First-principles data

Task: estimate the r²SCAN result for interstitial F in InGaZnO4 (P2/m) (with its cations ordered, in its lowest form at each charge) (remark: not checked against measurements).
Answer: lowest principal value of the elastic dipole (positive if it expands the crystal) (charge -1, Fermi level at the valence band top) 1.5 eV, middle principal value of the elastic dipole (positive if it expands the crystal) (charge -1, Fermi level at the valence band top) 9.0 eV and highest principal value of the elastic dipole (positive if it expands the crystal) (charge -1, Fermi level at the valence band top) 12.5 eV

Q: What does r²SCAN give for a V$_\text{O}$ center in zircon-type ZrSiO$_{4}$ (ground-state structure at each charge state q) (remark: not checked against measurements)?
A: The lowest principal value of the elastic dipole (positive if it expands the crystal) (charge 0) is -7.8 eV, the middle principal value of the elastic dipole (positive if it expands the crystal) (charge 0) is -3.3 eV and the highest principal value of the elastic dipole (positive if it expands the crystal) (charge 0) is -2.8 eV.